Calculated properties

Mn3N2 [P4/mmm, #123], Ti_Mn defect (5-fold site), 1 in 24 by PBEsol -> substitution energy -2.56 eV
K2HTiF7 [P21/m], S substituting for F (site 2 of 5), 1 in 28 by r2SCAN (remark: doubtful: the result may have an error that comes from the set-up or the analysis) -> largest spin moment on one atom 0.439 μB
Sr2Pt2Sn [P-1, #2] by PBEsol -> density of states within about 0.4 eV of the Fermi level 0.478 states/eV per atom
Rh2In5 [C2/m], (100) surface, 13.2 Å film by r2SCAN -> work function 4.40 eV
Mo2VSe5Te, Nb_Mo defect (next to 4 Se and 2 Te) in a sheet, 1 in 6 by HSE06 -> computed widest gap near the Fermi level 0.631 eV, computed gap between filled and empty levels 0.631 eV, net spin moment of the cell 2 μB, largest spin moment on one atom 1.296 μB
LiNbO2 [P6_3/mmc, #194], Mg_Li defect, 1 in 8 by rMS-RPBEl -> substitution energy 1.71 eV
Ca2Ni2Zn [Immm, #71] by r2SCAN -> formation energy -0.20 eV per atom
MnFe5Ni6 [P4/mmm, #123], Pt_Ni defect (site 2 of 3), 8.33% Pt by r2SCAN -> density of states within about 0.4 eV of the Fermi level 0.597 states/eV per atom, spin polarisation near the Fermi level -45.32 %, net spin moment of the cell 42.67 μB, largest spin moment on one atom 3.521 μB
Ge5Si [P31m, #157] by HSE06 -> computed widest gap near the Fermi level 0.599 eV, computed gap between filled and empty levels 0.599 eV
BaAu3Bi3 [P6_3/m, #176], neutral v_Bi defect, 28-atom cell, from the pure elements by r2SCAN -> formation energy 0.92 eV
Ag4Zn4Al3GaTe12 [P1, #1] by PBEsol (remark: doubtful) -> hole mass (harmonic mean over directions) 0.595 m_e
(110)-oriented BiAsSe surface [Pnma, #62], 8.7 Å film by HSE06 -> electron affinity 3.66 eV
Cd2Hg2SSe3 [P3m1], As substituting for S, 1 in 4 by r2SCAN -> lattice constant a 4.308 Å, lattice constant c 14.16 Å, mean distance from the doped site to its 4 nearest neighbours 2.571 Å, change in volume per atom 0.424 %
Zr2Al3 [P4/m], (110) surface, 14.0 Å film by HSE12s -> density of states within about 0.2 eV of the Fermi level 0.545 states/eV per atom
(10-10)-oriented Ti6CoS2 surface [P-62m, #189], 5.8 Å film by PBEsol -> mean distance to the nearest neighbour 2.438 Å, distance between the film's outermost nuclei 4.300 Å, shortest distance between two atoms 2.352 Å
La9CoNi2Bi3 [P-3m1, #164] by r2SCAN (remark: doubtful: the cell and its end members may not have kept one structure) -> energy of mixing from La3CoBi and La3NiBi in the Pm-3m structure 0.454 meV/atom
HfV2O6 [C2/m, #12], Sb_V defect, 1 in 6 by EV93 -> net spin moment of the cell 3.997 μB, largest spin moment on one atom 0.970 μB
(100)-oriented MoSi2-type Au2Al surface, 6.7 Å film by HSE06 -> computed band gap 0.00 eV [measured: bulk Au2Al (phase not stated): band gap = 0 eV (metallic, no gap)]
FeGa3 [P42/mnm], Li substituting for Ga (3-fold site), 1 in 24 by N12 -> net spin moment of the cell 1.976 μB, largest spin moment on one atom 0.959 μB
IrN2 [P21/c], Te substituting for Ir, 1 in 16 by SevenNet-l3i5 (machine-learned potential) -> substitution energy 1.66 eV
Cd5Zn2Se7 [Cm, #8], As_Se defect (site 1 of 7), 1 in 21 by r2SCAN -> lattice constant a 7.310 Å, lattice constant b 4.220 Å, lattice constant c 24.63 Å, mean distance from the doped site to its 4 nearest neighbours 2.580 Å, change in volume per atom -0.167 %
Hf2ZrNi4Si4 [C2/m, #12], neutral v_Si defect (6-fold site), 33-atom cell by r2SCAN+rVV10 (remark: doubtful: a label or description may not fit the structure that was computed) -> density of states within about 0.4 eV of the Fermi level 0.414 states/eV per atom
Hg2Zn2S3Se [Cm], Bi substituting for Se, 1 in 4 by BLYP (remark: doubtful) -> net spin moment of the cell 0.180 μB, largest spin moment on one atom 0.076 μB
Ni3AgAl4 [P4/mmm], neutral Ni-on-Ag antisite, 32-atom cell by HSE06 -> density of states within about 0.4 eV of the Fermi level 0.282 states/eV per atom
TiPtSTe3 [P3m1, #156], P_S defect, 1 in 4 by rVV10 -> substitution energy 1.25 eV
Mg2Y3CrS8 [R-3m, #166] by HSE06 -> computed widest gap near the Fermi level 2.043 eV, computed gap between filled and empty levels 2.043 eV, largest spin moment on one atom 3.060 μB
(001)-oriented Zr2Ti2N3 surface [C2/m, #12], 15.3 Å film by MS0 (remark: doubtful: it includes the strain energy of another functional's geometry) -> surface energy 2.05 J/m²
SnGe9Si6 [R3m], neutral Si vacancy (site 4 of 6), 48-atom cell, from the pure elements by vdW-DF-cx (remark: doubtful: it includes the strain energy of another functional's geometry) -> formation energy 0.57 eV
HfZr3Al2C2 [P3m1], neutral C interstitial, 32-atom cell by HSE06 -> density of states within about 0.4 eV of the Fermi level 0.343 states/eV per atom
SnGe [R-3m, #166], Al_Sn defect (next to 4 Ge), 1 in 16 by PET-MAD-S 1.6 (machine-learned potential) -> substitution energy -0.12 eV
AgSnSb [F-43m, #216] by MACE-MPA-0 (machine-learned potential) -> volume 27.3 Å³ per atom
Cr2AgS4 [C2/m], (001) surface, 5.3 Å film by r2SCAN -> computed band gap 0.00 eV